Computed values

When the (100) face of La2Al2Ge in Cmcm (film 6.1 angstroms in thickness) is calculated with DFT (PBEsol) (remark: doubtful: the cells may differ in a second way, such as a distortion that only some of them made, so their differences needn't come from the stated change), the mean density of states in a window of roughly ±0.2 eV centred on E_F is 0.697 states/eV per atom.